With DFT-HSE06, we obtain for monoclinic TiW$_2$O$_8$ (C2/m) a computed direct band gap of 3.687 eV. Calculations on rhombohedral Be$_2$CdZn$_2$S$_5$ (R3m) (at 8 GPa) with Hartree-Fock yield a computed direct band gap of 9.960 eV. Calculations on triclinic KB$_3$S$_5$ (P1) (-1.2% uniaxial strain along [010]) with GW (G0W0@HSE06) yield a computed direct band gap of 4.686 eV. Calculations on monoclinic KSbSe$_2$ (C2/c) with DSH yield a computed direct band gap of 2.377 eV. Calculations on orthorhombic Cu$_3$TaS$_2$Te$_2$ (Cmm2) (at 4 GPa) with GLLB-SC yield a computed direct band gap of 2.147 eV. Calculations on tetragonal ordered Hf$_{0.75}$Zr$_{0.25}$O$_2$ (P$\bar{4}$m2) (-0.75% biaxial strain in the (100) plane) with WC yield a computed direct band gap of 4.306 eV. With M06-SX, we obtain for monoclinic MgSbSe$_2$Br (C2/m) a computed direct band gap of 2.630 eV. Calculations on rhombohedral Sr$_3$SeO$_6$ (R$\bar{3}$) (on the lattice of Ba3SeO6) with r2SCAN0 yield a computed direct band gap of 4.974 eV. With DD-PBE0, we obtain for tetragonal BeC$_2$ (P4$_2$/mnm) a computed direct band gap of 3.030 eV. With DFT-HSE06, we obtain for Ag3AuTeSe (R3) (+0.8% biaxial strain in the (0001) plane) a computed direct band gap of 1.513 eV, a ΔE vs. the undeformed cell of 0.801 meV per atom and a mean in-plane stress σ$_∥$ (positive = tensile) of 0.628 GPa. With PBEsol+U, we obtain for trigonal MgCdZnO$_3$ (P$\bar{3}$m1) (-1% uniaxial strain along [0001]) a computed direct band gap of 1.272 eV. Calculations on orthorhombic GeS$_2$ (Fdd2) (+0.8% uniaxial strain along [010]) with DFT-r2SCAN yield a computed direct band gap of 2.901 eV.